Computed values

formula  case  functional  remark  ²H quadrupole coupling constant C_Q [MHz]  EFG tensor asymmetry
amorphous In-Ga-Zn oxide (In:Ga:Zn = 3:1:2)  H atom (of a hydroxyl; nearest O at 0.977 and 2.32 Å; its O has In at 2.29 Å (which has 6 O), In at 2.32 Å (5 O), In at 2.37 Å (4 O)) at interstitial H (charge -1; as a hydroxyl; nearest metals In at 2.7 Å, In at 2.8 Å, In at 2.8 Å, Ga at 2.9 Å and Zn at 3.3 Å)  HSE06 on r2SCAN geometries  such values missed their lab check, which had only other elements; a learned potential made the glass; it may ionize in a larger cell; metals trap two of the electrons, and in HSE06 such forms are almost never as stable as charge +1  0.272  0.01
non-crystalline In-Ga oxide of metal composition In:Ga = 3:1  H atom (of a hydroxyl; nearest O at 0.983 and 1.77 Å; its O has In at 2.10 Å (which has 4 O), In at 2.21 Å (6 O)) at interstitial H (charge -1; as a hydroxyl; nearest metals In at 2.6 Å, In at 2.8 Å, In at 2.8 Å, In at 2.9 Å and Ga at 3.0 Å)  LAK on r2SCAN geometries  such values missed their lab check, which had only other elements; a learned potential made the glass; the structure isn't a minimum in HSE06; it may ionize in a larger cell; metals trap two of the electrons, and in HSE06 such forms are almost never as stable as charge +1; includes a lasting rearrangement of the glass  0.235  0.06
amorphous 3:1:1 indium-gallium-zinc oxide  H atom (of a hydroxyl; nearest O at 0.972 and 2.22 Å; its O has In at 2.24 Å (which has 5 O), In at 2.33 Å (6 O), In at 2.37 Å (6 O), Zn at 2.49 Å (5 O)) at interstitial H (charge +1; as a hydroxyl; nearest metals Zn at 2.5 Å, In at 2.7 Å, Zn at 2.7 Å, In at 2.8 Å and Zn at 2.8 Å)  r2SCAN  such values missed their lab check, which had only other elements; a learned potential made the glass  0.277  0.03
amorphous 10:1:1 indium-gallium-zinc oxide  H atom (neighbours In at 1.78 Å (which has 4 O), In at 2.10 Å (5 O); nearest O at 2.51 and 2.77 Å) at an O vacancy holding two H (charge 0; as two H on metals; the missing O was bonded to 3 In and 1 Zn; nearest metals In at 2.1 Å, In at 2.2 Å, Zn at 2.3 Å, In at 3.1 Å and In at 3.2 Å)  LAK on r2SCAN geometries  such values missed their lab check, which had only other elements; a learned potential made the glass  0.064  0.07
low-density amorphous structure of InGaZnO₄ at 5.24 grams per cubic centimetre  H atom (neighbours Ga at 1.53 Å (which has 3 O); nearest O at 2.36 and 2.53 Å) at an O vacancy holding one H (charge -1; as H on metal; the missing O was bonded to 2 In and 1 Ga; nearest metals In at 1.6 Å, In at 2.0 Å, In at 2.9 Å, In at 3.5 Å and Ga at 3.5 Å)  HSE06 on r2SCAN geometries  such values missed their lab check, which had only other elements; a learned potential made the glass; metals trap two of the electrons, and in HSE06 such forms are almost never as stable as charge +1  0.087  0.09
non-crystalline In-Zn oxide of metal composition In:Zn = 1:1  H atom (of a hydroxyl; nearest O at 0.993 and 1.68 Å; its O has In at 2.15 Å (which has 6 O), In at 2.18 Å (6 O), In at 2.54 Å (6 O)) at interstitial H (charge +1; as a hydroxyl; nearest metals In at 2.6 Å, Zn at 2.6 Å, In at 2.7 Å, In at 2.9 Å and In at 3.0 Å)  HSE06 on r2SCAN geometries  such values missed their lab check, which had only other elements; a learned potential made the glass; includes a lasting rearrangement of the glass  0.208  0.05
amorphous 1:4:1 indium-gallium-zinc oxide  H atom (neighbours Ga at 1.59 Å (which has 3 O), Ga at 1.99 Å (5 O); nearest O at 2.46 and 2.62 Å) at an O vacancy holding one H (charge +1; as H on metal; the missing O was bonded to 3 Ga; nearest metals Ga at 1.8 Å, Ga at 2.0 Å, Ga at 2.1 Å, Ga at 2.8 Å and Ga at 3.4 Å)  HSE06 on r2SCAN geometries  such values missed their lab check, which had only other elements; a learned potential made the glass  0.085  0.20
amorphous In-Zn oxide (In:Zn = 1:3)  H atom (neighbours Zn at 1.72 Å (which has 3 O), Zn at 1.83 Å (4 O); nearest O at 2.46 and 2.48 Å) at interstitial H (charge -1; as H on metal; nearest metals Zn at 1.7 Å, Zn at 1.8 Å, Zn at 2.5 Å, Zn at 2.6 Å and Zn at 3.0 Å)  HSE06 on r2SCAN geometries  such values missed their lab check, which had only other elements; a learned potential made the glass; usually not the lowest form at this charge; includes a lasting rearrangement of the glass; the sign means little, as η is near 1  -0.027  0.90
amorphous In-Ga oxide (In:Ga = 2:1)  H atom (of a hydroxyl; nearest O at 0.980 and 2.24 Å; its O has In at 2.19 Å (which has 6 O), In at 2.23 Å (6 O), In at 2.40 Å (5 O)) at interstitial H (charge +1; as a hydroxyl; nearest metals In at 2.6 Å, In at 2.6 Å, In at 2.9 Å, In at 3.2 Å and Ga at 3.4 Å)  LAK on r2SCAN geometries  such values missed their lab check, which had only other elements; a learned potential made the glass  0.258  0.04
amorphous 3:2:1 indium-gallium-zinc oxide  H atom (neighbours In at 1.73 Å (which has 4 O), In at 2.40 Å (6 O); nearest O at 2.47 and 2.50 Å) at an O vacancy holding two H (charge 0; as two H on metals; the missing O was bonded to 2 In and 1 Zn; nearest metals In at 2.0 Å, Zn at 2.3 Å, In at 2.4 Å, Ga at 2.8 Å and Ga at 3.4 Å)  LAK on r2SCAN geometries  such values missed their lab check, which had only other elements; a learned potential made the glass  0.060  0.08
amorphous 1:3:2 indium-gallium-zinc oxide  H atom (neighbours Zn at 1.66 Å (which has 3 O), In at 2.07 Å (4 O); nearest O at 2.76 and 2.86 Å) at an O vacancy holding one H (charge +1; as H on metal; the missing O was bonded to 1 In, 1 Ga and 1 Zn; nearest metals Zn at 1.8 Å, In at 2.2 Å, Ga at 2.7 Å, Zn at 3.3 Å and Zn at 3.7 Å)  LAK on r2SCAN geometries  such values missed their lab check, which had only other elements; a learned potential made the glass  0.057  0.27
amorphous 5:1:6 indium-gallium-zinc oxide  H atom (of a hydroxyl; nearest O at 1.014 and 1.59 Å; its O has Zn at 2.02 Å (which has 4 O), In at 2.13 Å (5 O), In at 2.52 Å (6 O)) at interstitial H (charge +1; as a hydroxyl; nearest metals Zn at 2.5 Å, In at 2.5 Å, Ga at 2.6 Å, Zn at 2.7 Å and Zn at 3.0 Å)  HSE06 on r2SCAN geometries  such values missed their lab check, which had only other elements; a learned potential made the glass; includes a lasting rearrangement of the glass  0.161  0.07